[DFT (r2SCAN)] YPt5 [P6/mmm]: colour CIELAB (L*) = 84, colour CIELAB (a*) = -2, colour CIELAB (b*) = 5, colour CIELAB (C*) = 5